First-principles data

Task: estimate the LDA result for monoclinic Sn2TeSe4S2 in C2 (remark: doubtful: it includes the strain energy of another functional's geometry).
Answer: formation energy referenced to the P-31m phases of Sn2TeS6 and Sn2TeSe6 2.290 meV/atom